Calculated properties

## InAl7P2As6 in Pm
PET-OMAD-S (machine-learned potential) results
remark: without LO-TO splitting
ω_max(Γ): 428 cm-1

## TaNb3Pd2Si4 in Cm
r2SCAN results
average of the 4 shortest interatomic distances from the Pd site: 2.374 Å